Calculated properties

I-loss channel forming NbI<sub>4</sub>⁻ in DEA to gaseous NbI<sub>5</sub> by CCSD(T)//ωB97X-D3(BJ) (remark: not checked against measurements; a large triples correction) → thermochemical threshold energy at 0 K -1.66 eV
GaN(0001) surface precovered with 3/4 ML NH<sub>2</sub> and 1/4 ML NH<sub>3</sub> atop Ga, with 7.6 HCl per nm² then adsorbed, 1.05 nm² supercell by HSE06//r2SCAN+rVV10 (remark: a rebuilt layer, which a real surface needn't reach; the polar slab has an unscreened field) → highest occupied level of the slab's upper half (relative to vacuum) -6.01 eV, lowest unoccupied level of the slab's upper half (relative to vacuum) -2.06 eV
Co (space group P6<sub>3</sub>/mmc, no. 194), tensile loading in the [10-11] direction, uniaxial stress state by PBEsol → Young's modulus (at small strain) 297 GPa
α-quartz GeO<sub>2</sub> (space group P3<sub>1</sub>21, no. 152), magnesium on the germanium site, charge -1, spin 1/2, about C2 symmetry, nucleus: O with 1 Ge at 1.74 Å and 1 Mg at 1.96 Å, with the most spin, mean of 2 alike by HSE06 → isotropic ¹⁷O hyperfine coupling a -38.6 MHz, axial ¹⁷O hyperfine coupling b (A∥ = a + 2b) -75.4 MHz, quadrupole coupling eQVzz/h of ¹⁷O 8.18 MHz, field-gradient asymmetry η 0.55, net spin on the atom (in its Voronoi cell) 0.486 electrons, net s spin on the atom (in its PAW sphere) 0.008 electrons
non-crystalline In-Ga oxide of metal composition In:Ga = 3:1, In atom (neighbours O at 2.09, 2.09, 2.16, 2.20, 2.33 and 2.43 Å; nearest metal Ga at 3.33 Å), defect-free quenched configuration #7 by HSE06 ΔSCF on r2SCAN geometries (remark: not checked against measurements; a learned potential made the glass) → core-level In 3d binding-energy shift (relative to its element's mean in the defect-free film) -0.11 eV
AlN(10-10) slab with each top Al terminated by a single OH and each top N by a single H, F atom (bonded to W, and to Al of the surface; accepting an H bond from N) of intact adsorbed WF6, at a coverage of 1.08/nm² by r2SCAN ΔSCF on r2SCAN+rVV10 geometries (remark: its lab check passed, but had no case like this; the surface is metastable, as it has a lower form; partly dissociated, with a bond stretched by over 18%; at best metastable, as a reacted form is lower; a bond of the surface opens) → core-level F 1s binding energy (from the vacuum level of the adsorbate-free surface, calibrated to one measured line) 690.93 eV
freestanding ZrO<sub>2</sub> membrane with (001) faces and 6 cation layers, derived from the antipolar orthorhombic Pbca polymorph, Miller indices referred to the 10.1 × 5.3 × 5.1 Å cell, unpassivated, 1 Si_Zr per 53 Å² surface cell, dopants in the second cation layer by r2SCAN on r2SCAN+rVV10 geometries (remark: not checked against measurements) → solution energy (taking up α-cristobalite and giving off monoclinic ZrO2) 0.801 eV per Si, change on doping in the vacuum-level step (face near the dopants minus far face) 0.99 eV
ferroelectric orthorhombic HfO<sub>2</sub>, sodium on the hafnium site by r2SCAN → distance from the Na atom to its nearest neighbour, O (charge +1) 2.07 Å, displacement of the Na atom from the lattice site (charge +1) 0.32 Å
additional B atom in a-Ti<sub>35</sub>Si<sub>22</sub>N<sub>43</sub>, averaged over the simulated samples, no tunneling contribution by PBEsol + harmonic transition-state theory on rescaled r2SCAN geometries and vibrations (remark: not checked against measurements; a most stable site has a host atom moved to another place, and a lower one may have been missed; an unconverged hop may be higher; for H in metallic glasses such barriers are mostly above the measured ones; a learned potential made the glass; may be off by several orders of magnitude) → log10 of the diffusivity in m²/s (25 °C) -40.7, log10 of the diffusivity in m²/s (100 °C) -33.8, log10 of the diffusivity in m²/s (400 °C) -21.7
Al3Sc (space group Pm-3m), Zr on Al's site, rich limits set by the pure elements or spontaneous vacancies, ignoring other compounds by PBEsol on r2SCAN geometries (remark: not checked against measurements) → solution energy (Al-rich, Zr from bulk Zr) 1.11 eV, solution energy (Sc-rich, Zr from bulk Zr) 0.48 eV
HfZrO<sub>4</sub> (space group Pc, no. 7), defect pair of magnesium on the hafnium site and tantalum on the hafnium site, polar orthorhombic phase, Hf and Zr in alternate (001) planes, charge -1, atom: Mg with 7 O at 2.05 to 2.49 Å, part of the defect by PBEsol ΔSCF on r2SCAN geometries (remark: such values missed their lab check, which had only other elements; the frozen core may make Mg's shifts 10 to 20% too large) → core-level Mg 2p binding-energy shift (relative to Mg on Hf's site at charge -2) 0.22 eV
F on O's site in amorphous Ga-Zn oxide (Ga:Zn = 1:1), at an O site originally bonded to Ga at 1.84 Å, Ga at 1.89 Å, Zn at 1.91 Å by DD-PBE0 (remark: a learned potential made the glass; not checked against measurements; one site in one model; includes a lasting rearrangement of the glass) → Fermi level, counted upwards from the conduction band minimum, at which the ion takes two electrons and parts into a neutral O vacancy and a distant ion (charge +1) -0.44 eV
Si<sub>0.5</sub>Ge<sub>0.5</sub>(100)-2×1:H (one per dimer atom) after H→F exchange at 0.8 per nm², recoil ejection of SiF from the surface, Si at z<sub>top</sub> − 1.57 Å (z<sub>top</sub> = highest atom), SiF kicked as one unit along the outward normal, bonded to the surface via 2 Si-Si and 1 Si-Ge, A = 1.22 nm², T = 0 K by r2SCAN (remark: Bader's method divides the host's own bonds unreliably) → Bader charge of the kicked Si (before the kick) 0.84 e, mean Bader charge of the Ge bonded to it (before the kick) 0.09 e, mean Bader charge of the Si bonded to it (before the kick) 0.21 e
non-crystalline Ga-Zn oxide of metal composition Ga:Zn = 1:2, Zn atom (bonded to 4 O; 3.08 Å from the defect) at interstitial H (charge +1; as a hydroxyl; nearest metals Ga at 2.2 Å, Ga at 2.4 Å, Zn at 2.5 Å, Zn at 2.7 Å and Zn at 2.9 Å) by r2SCAN (remark: such values missed their lab check; a learned potential made the glass) → quadrupole coupling C_Q of ⁶⁷Zn 21.5 MHz, field-gradient asymmetry η 0.39
ferroelectric LiTaO<sub>3</sub> (space group R3c, no. 161), platinum on the lithium site, chemical potentials referenced to the elemental phases by r2SCAN with HSE06 band edges (remark: not checked against measurements) → formation energy with Fermi level in mid gap 4.75 eV, most stable charge with Fermi level in mid gap 3 e
breaking of the Si-O bond in a cluster model of SiO<sub>2</sub>, Si(OH)<sub>3</sub>-OSi(OH)<sub>2</sub>F, on reaction with HF<sub>2</sub>⁻ in the aqueous phase, associative attack at 1 molar etchant, with 3 more water molecules included explicitly by LC-ωPBE-D3(BJ)/SMD//B3LYP-D4 (remark: this method missed its lab check; the change with temperature is unreliable) → log10 of the Eyring rate per bond in s⁻¹ (80 °C, 1 mol/L of etchant) 3.4
a shorted capacitor of polar (Pca21) Hf0.5Zr0.5O2 (111) between Ir(111) electrodes, 6 cation planes thick, ordered alloy, fcc Ir strained to fit the film, abrupt single-domain model, polarization counted from cubic fluorite, with 1/2 H added for each outermost cation at its top interface, polarized away from the top interface, at the interface that the polarization points away from by r2SCAN+rVV10 (remark: not checked against measurements) → distance from the film's outermost cations to the electrode's first plane 3.11 Å, buckling of the electrode's first plane 0.12 Å, Bader charge of the nearer half of the electrode 1.41 e/nm², mean Bader charge of the film's outermost H -0.19 e, mean Bader charge of the film's outermost O -1.22 e, greatest height of the film's H beyond its outermost cations 1.66 Å
NiSi-on-NiSi(111) thermal ALD (Ni/Si-terminated starting surface, Ni(CO)<sub>4</sub> pulse then SiH<sub>3</sub>CH<sub>3</sub> pulse), doses: 10 Pa for 2 s then 100 Pa for 10 s, with 5 s purges by a mean-field microkinetic model on r2SCAN+rVV10//rev-vdW-DF2 (worse than guessing on published processes) (remark: this model missed its lab check; growth from the precursor alone may be false; the model has no sink for the precursor's carbon, so any that stays limits growth; saturation is unsure, as dense layers rebuild the surface; no growth of NiSi, with solid C favoured; that may be false, as this functional puts deposition too far uphill) → net Ni growth per cycle (300 °C) 0.00 atoms/nm², net Si growth per cycle (300 °C) 0.012 atoms/nm²
zinc-blende-type Al<sub>0.75</sub>Sc<sub>0.25</sub>N alloyed with Zn and Hf at cation fractions of 2.08% and 2.08%, respectively, no applied stress, one SQS realization with cell contents Al<sub>34</sub>Sc<sub>12</sub>HfZnN<sub>48</sub> by r2SCAN+rVV10 → mean Bader charge of Al 2.48 e, mean Bader charge of Sc 1.87 e, mean Bader charge of Zn 1.04 e, mean Bader charge of Hf 2.30 e, mean Bader charge of N -2.30 e
Ga interstitial near the amorphous Al<sub>2</sub>O<sub>3</sub>/amorphous InGaZn<sub>4</sub>O<sub>7</sub> interface, 0.2 Å inward from interface 1 in amorphous Al<sub>2</sub>O<sub>3</sub>, bonded to 4 O at q = +3 and to 3 O + 2 Zn at q = +1 by TASK (remark: one site in one model; includes a wider rearrangement of the stack; the defect moves or rebonds away from this site; not converged with the cell's size; its depth differs with its charge; the same calculation in HSE06 missed its lab check) → effective correlation energy U (charge +2) -1.14 eV
an In vacancy near the interface of HfO2 on In-terminated InAs(001), 1.0 Å into the InAs from interface 2, the lower cation-terminated (001) face of InAs against HfO2, at a site bonded to 2 As + 2 O by HSE06 (remark: one site in one model; one charge is only metastable; the defect moves or rebonds away from this site; this method missed its lab check; includes rebonding) → mass-weighted displacement ΔQ between the charge states (+3/+1) 18.6 amu^½ Å
amorphous oxide with a metal composition of In:Ga:Zn = 1:4:1, Ga atom (neighbours O at 1.86, 1.86, 1.86 and 1.87 Å; nearest metal Ga at 2.86 Å; 2.34 Å from the defect) at an O vacancy (charge +2; the missing O was bonded to 1 In and 3 Ga; nearest metals Ga at 2.1 Å, Ga at 2.2 Å, Ga at 2.3 Å, In at 2.5 Å and Ga at 3.1 Å) by LAK on r2SCAN geometries (remark: such values missed their lab check; a learned potential made the glass; includes a lasting rearrangement of the glass) → quadrupole coupling C_Q of ⁷¹Ga 16.3 MHz, field-gradient asymmetry η 0.24
transition state in the aqueous oxidation of the Ge-Ge bond of GeH2(GeH3)-GeH3 (a cluster model of germanium) by HO2⁻, no further explicit waters, etchant at 1 mol/L, one-step oxidation; at this point: 2 Ge-O bonds form, Ge-Ge breaks and O-O breaks by B3LYP-D4/C-PCM → Ge-Ge distance (bond to the leaving group) 2.669 Å, magnitude of the imaginary frequency 401 cm-1, Ge-O distance (forming bond) 2.537 Å, angle between the forming bond and the bond to the leaving group 44 degrees
polar orthorhombic (Pca21) HfO<sub>2</sub> with Gd on 6.25% of the cation sites and F on 3.12% of the anion sites, stress-free cell, one SQS of composition Hf<sub>30</sub>Gd<sub>2</sub>O<sub>62</sub>F<sub>2</sub>, uniform +P to -P reversal, polar ↔ spacer layers by LDA (remark: not checked against measurements) → energy of the reversed state relative to the start, with the dopants left in place 32.8 meV per formula unit, spontaneous polarization (half the charge switched along c) 53.1 μC/cm²
rutile SnO<sub>2</sub>, zinc on the tin site, charge -1, spin 1/2, about Cs symmetry, nucleus: Sn with 6 O at 2.00 to 2.13 Å, 2.13 Å from the atom with the most spin by HSE06 (remark: the isotropic part lacks core polarization) → isotropic ¹¹⁹Sn hyperfine coupling a 144 MHz, axial ¹¹⁹Sn hyperfine coupling b (A∥ = a + 2b) 5.55 MHz
diamond-cubic Ge (space group Fd-3m), Al on Ge's site next to P on Ge's site, at the measured lattice, charge 0, C3v symmetry, atom: the defect's P, with 3 Ge and 1 Al as neighbours by r2SCAN → on-site force constant (stiffest axis, with all other atoms held) 11.6 eV/Å², on-site force constant (middle axis, with all other atoms held) 10.7 eV/Å², on-site force constant (softest axis, with all other atoms held) 10.7 eV/Å²
alpha-quartz SiO<sub>2</sub> (space group P3<sub>2</sub>21, no. 154), defect pair of sulfur on the oxygen site and tin on the silicon site, overall spin moment 0 μB when the defect charge is +2, 1 μB when it is +1, metastable arrangement when it is +1 by DD-r2SCAN (remark: it has rearranged away from the named sites; one charge is never the lowest (negative U); one vibration describes it poorly; such values missed their lab check) → Huang Rhys factor (charge +2, from the geometry of charge +1) 81, effective phonon energy (charge +2, along the +2/+1 configuration coordinate) 22 meV, Huang Rhys factor (charge +1, from the geometry of charge +2) 130, effective phonon energy (charge +1, along the +2/+1 configuration coordinate) 16 meV, emission width at 0 K (electron capture at charge +2) 0.59 eV, emission width at 0 K (hole capture at charge +1) 0.52 eV
Si dangling-bond trap with three C back-bonds near the nitridated SiO<sub>2</sub>/4H-SiC interface on the polar faces, 0.7 Å into the 4H-SiC from interface 1, the Si face, (0001), of 4H-SiC against nitrided SiO2, total charge 0, reaction: Si-H + NH3 → Si-NH2 + H2 by HISS (remark: one path at one site in one model; an end point may not be fully relaxed; the path dips below its start; not checked against measurements) → energy of the initial state relative to the neutral passivated site alone and NH3 in the gas 1.03 eV
amorphous In-Ga-Zn oxide (In:Ga:Zn = 2:3:1), In atom (neighbours O at 2.18, 2.21, 2.23, 2.29 and 2.43 Å; H at 1.72 Å; nearest metal Ga at 3.04 Å; 1.72 Å from the defect) at interstitial H (charge -1; as H on metal; nearest metals In at 1.7 Å, In at 3.0 Å, Ga at 3.1 Å, Ga at 3.3 Å and Ga at 3.6 Å) by r2SCAN (remark: not checked against measurements; a learned potential made the glass; usually not the lowest form at this charge; without the cell's charged background, about 0.2 eV higher per unit of positive charge; with the core hole its sign may differ) → initial-state In 1s binding-energy shift (relative to its element's mean in the defect-free film) -0.10 eV, initial-state In 1s binding-energy shift (relative to the same atom without the defect) -0.72 eV
gas-phase reaction VO(OiPr)3 → VO(OiPr)2 + OiPr by a collision-limit estimate on CCSD(T)//PBE0-D3(BJ) (remark: not checked against measurements) → log10 of an upper bound on the high-pressure rate constant in s⁻¹ (200 °C) -20.7, log10 of an upper bound on the high-pressure rate constant in s⁻¹ (300 °C) -13.3, log10 of an upper bound on the high-pressure rate constant in s⁻¹ (400 °C) -8.1
MgAl<sub>2</sub>O<sub>4</sub> spinel (space group Fd-3m, no. 227), manganese on the magnesium site by r2SCAN with HSE06 band edges (remark: less sure for a partly filled d or f shell; an unsure finite-size correction; the host's gap may be too narrow; this method missed its lab check) → transition level above valence band (+3/+2) 0.90 eV, transition level below conduction band (+3/+2) 6.28 eV
HfC (space group Fm-3m, no. 225), vacancy-mediated migration of rhodium, substituting for Hf, as a complex with a vacant Hf site by r2SCAN → Bader charge of Rh (in the lowest state) 0.18 e, magnetic moment of Rh (in the lowest state) 0 μB, relaxation volume (in the lowest state) -3.0 Å³, shortest Rh-C distance (in the lowest state) 2.19 Å